* Rb3AgPu2S6 (space group C2/m): r2SCAN+rVV10 nearest-neighbour Pu–S distance 2.70 Å, nearest-neighbour Ag–S distance 2.81 Å, nearest-neighbour Rb–S distance 3.23 Å
* KPbRhCl6 (space group P-31c): r2SCAN+rVV10 nearest-neighbour Rh–Cl distance 2.35 Å, nearest-neighbour Pb–Cl distance 2.90 Å, nearest-neighbour K–Cl distance 3.06 Å
* tetragonal Rb2SnBr6 (rubidium hexabromostannate(IV)) (space group No. 87): r2SCAN+rVV10 nearest-neighbour Sn–Br distance 2.61 Å, nearest-neighbour Rb–Br distance 3.64 Å
* orthorhombic La4NiPt3 (space group No. 25): DFT-r2SCAN nearest-neighbour Ni–Pt distance 2.89 Å, nearest-neighbour La–Pt distance 3.02 Å